## ScBi (space group Fm-3m, no. 225), using the ScSb cell parameters
PBE results
stiffness matrix element C44: 20.47 GPa
ν_H: 0.302
polycrystalline longitudinal sound velocity: 3.931 km/s
transverse sound velocity v_t of the polycrystalline aggregate: 2.095 km/s
θ_D from elastic constants: 236.9 K

## MgGeN2 (space group R3m, no. 160), biaxial ε_∥ = -1.2%, (0001) plane
PBEsol on HSE06 bands+SOC results
directionally averaged electron mobility at 300 K: 844.8 cm²/(V s)
electron mobility at 300 K averaged over directions in the strained plane: 930.8 cm²/(V s)
μ_e at 300 K (⊥ strained plane): 673.0 cm²/(V s)